{"formula": "amorphous InGaZnO4 of low density (5.24 g/cm³)", "case": "In atom (neighbours O at 2.01, 2.06, 2.13 and 2.13 Å; nearest metal In at 3.17 Å; 2.3 Å from the defect) at an O vacancy (charge +1; the missing O was bonded to 2 In and 1 Zn; nearest metals Zn at 1.9 Å, In at 2.3 Å, In at 2.5 Å, Ga at 3.1 Å and Ga at 3.8 Å)", "xc": "HSE06 on r2SCAN geometries", "remark": "not checked against measurements; a learned potential made the glass; this method's Ga and In couplings were 30 to 70% too small in two measured radicals; the isotropic part lacks core polarization; this form is never the stable one in HSE06", "¹¹⁵In Fermi contact hyperfine coupling [MHz]": 418, "¹¹⁵In hyperfine coupling tensor principal component (smallest in magnitude) [MHz]": 407, "principal value of A(¹¹⁵In) with the second-largest magnitude [MHz]": 408, "largest-magnitude eigenvalue of the In-115 hyperfine matrix [MHz]": 439}
{"formula": "amorphous multicomponent oxide with In, Ga and Zn cations in a mole ratio of 1:2:1", "case": "In atom (neighbours O at 2.14, 2.17, 2.19, 2.19 and 2.20 Å; nearest metal Zn at 3.10 Å; 1.94 Å from the defect) at an O vacancy (charge +1; the missing O was bonded to 1 In, 2 Ga and 1 Zn; nearest metals Ga at 1.8 Å, In at 1.9 Å, Ga at 2.5 Å, Zn at 2.6 Å and Ga at 3.8 Å)", "xc": "LAK on r2SCAN geometries", "remark": "not checked against measurements; a learned potential made the glass; the isotropic part lacks core polarization; this form is never the stable one in HSE06", "¹¹⁵In Fermi contact hyperfine coupling [MHz]": 886, "¹¹⁵In hyperfine coupling tensor principal component (smallest in magnitude) [MHz]": 842, "principal value of A(¹¹⁵In) with the second-largest magnitude [MHz]": 843, "largest-magnitude eigenvalue of the In-115 hyperfine matrix [MHz]": 974}
{"formula": "amorphous indium-zinc oxide (1:1 In:Zn)", "case": "In atom (neighbours O at 2.10, 2.16, 2.17, 2.20 and 2.21 Å; nearest metal Zn at 3.05 Å; 2.19 Å from the defect) at an O vacancy (charge +1; the missing O was bonded to 3 In; nearest metals In at 2.2 Å, In at 2.2 Å, In at 2.4 Å, Zn at 3.2 Å and Zn at 3.4 Å)", "xc": "LAK on r2SCAN geometries", "remark": "not checked against measurements; a learned potential made the glass; it may ionize in a larger cell; the isotropic part lacks core polarization; this form is never the stable one in HSE06", "¹¹⁵In Fermi contact hyperfine coupling [MHz]": 920, "¹¹⁵In hyperfine coupling tensor principal component (smallest in magnitude) [MHz]": 884, "principal value of A(¹¹⁵In) with the second-largest magnitude [MHz]": 885, "largest-magnitude eigenvalue of the In-115 hyperfine matrix [MHz]": 990}
{"formula": "amorphous multicomponent oxide with In, Ga and Zn cations in a mole ratio of 2:1:2", "case": "In atom (neighbours O at 2.00, 2.05, 2.08 and 2.10 Å; nearest metal Ga at 3.39 Å; 3.41 Å from the defect) at interstitial H (charge 0; as H on metal; nearest metals Zn at 1.7 Å, Ga at 3.0 Å, Zn at 3.4 Å, In at 3.4 Å and In at 3.5 Å)", "xc": "HSE06 on r2SCAN geometries", "remark": "a learned potential made the glass; the structure isn't a minimum in HSE06; this method's Ga and In couplings were 30 to 70% too small in two measured radicals; the isotropic part lacks core polarization; this form is never the stable one in HSE06", "¹¹⁵In Fermi contact hyperfine coupling [MHz]": -21.6, "¹¹⁵In hyperfine coupling tensor principal component (smallest in magnitude) [MHz]": -20.9, "principal value of A(¹¹⁵In) with the second-largest magnitude [MHz]": -21.5, "largest-magnitude eigenvalue of the In-115 hyperfine matrix [MHz]": -22.3}
{"formula": "amorphous indium-gallium oxide (3:1 In:Ga)", "case": "In atom (neighbours O at 2.04, 2.14, 2.22 and 2.23 Å; nearest metal Ga at 3.17 Å; 1.97 Å from the defect) with the most spin in its sphere at an O vacancy (charge +1; the missing O was bonded to 4 In; nearest metals In at 2.0 Å, In at 2.3 Å, In at 2.6 Å, In at 3.4 Å and In at 3.9 Å)", "xc": "LAK on r2SCAN geometries", "remark": "not checked against measurements; a learned potential made the glass; it may ionize in a larger cell; the isotropic part lacks core polarization; this form is never the stable one in HSE06", "¹¹⁵In Fermi contact hyperfine coupling [MHz]": 1999, "¹¹⁵In hyperfine coupling tensor principal component (smallest in magnitude) [MHz]": 1928, "principal value of A(¹¹⁵In) with the second-largest magnitude [MHz]": 1930, "largest-magnitude eigenvalue of the In-115 hyperfine matrix [MHz]": 2139}
{"formula": "amorphous multicomponent oxide with In, Ga and Zn cations in a mole ratio of 3:1:1", "case": "In atom (neighbours O at 2.08, 2.11, 2.14, 2.16 and 2.27 Å; nearest metal Ga at 3.04 Å; 2.88 Å from the defect) at interstitial H (charge 0; as H on metal; nearest metals Zn at 1.7 Å, Zn at 2.0 Å, In at 2.9 Å, In at 3.0 Å and In at 3.2 Å)", "xc": "HSE06 on r2SCAN geometries", "remark": "a learned potential made the glass; the structure isn't a minimum in HSE06; this method's Ga and In couplings were 30 to 70% too small in two measured radicals; the isotropic part lacks core polarization; this form is never the stable one in HSE06", "¹¹⁵In Fermi contact hyperfine coupling [MHz]": -46.3, "¹¹⁵In hyperfine coupling tensor principal component (smallest in magnitude) [MHz]": -44.8, "principal value of A(¹¹⁵In) with the second-largest magnitude [MHz]": -45.8, "largest-magnitude eigenvalue of the In-115 hyperfine matrix [MHz]": -48.2}
{"formula": "amorphous multicomponent oxide with In, Ga and Zn cations in a mole ratio of 3:2:1", "case": "In atom (neighbours O at 2.08, 2.15, 2.21, 2.21 and 2.26 Å; nearest metal Zn at 3.33 Å; 5.16 Å from the defect) at an O vacancy (charge +1; the missing O was bonded to 2 In, 1 Ga and 1 Zn; nearest metals Ga at 2.0 Å, Zn at 2.5 Å, In at 2.7 Å, In at 3.1 Å and In at 3.6 Å)", "xc": "LAK on r2SCAN geometries", "remark": "not checked against measurements; a learned potential made the glass; it may ionize in a larger cell; the isotropic part lacks core polarization; this form is never the stable one in HSE06", "¹¹⁵In Fermi contact hyperfine coupling [MHz]": 293, "¹¹⁵In hyperfine coupling tensor principal component (smallest in magnitude) [MHz]": 288, "principal value of A(¹¹⁵In) with the second-largest magnitude [MHz]": 288, "largest-magnitude eigenvalue of the In-115 hyperfine matrix [MHz]": 303}
{"formula": "amorphous multicomponent oxide with In, Ga and Zn cations in a mole ratio of 1:4:1", "case": "In atom (neighbours O at 2.11, 2.11, 2.13, 2.16, 2.30 and 2.33 Å; nearest metal Ga at 3.03 Å; 3.62 Å from the defect) at an O vacancy (charge +1; the missing O was bonded to 2 Ga and 1 Zn; nearest metals Zn at 1.8 Å, Ga at 1.8 Å, Ga at 2.3 Å, Zn at 3.5 Å and In at 3.6 Å)", "xc": "HSE06 on r2SCAN geometries", "remark": "not checked against measurements; a learned potential made the glass; this method's Ga and In couplings were 30 to 70% too small in two measured radicals; the isotropic part lacks core polarization; this form is never the stable one in HSE06", "¹¹⁵In Fermi contact hyperfine coupling [MHz]": 35.0, "¹¹⁵In hyperfine coupling tensor principal component (smallest in magnitude) [MHz]": 34.3, "principal value of A(¹¹⁵In) with the second-largest magnitude [MHz]": 34.3, "largest-magnitude eigenvalue of the In-115 hyperfine matrix [MHz]": 36.3}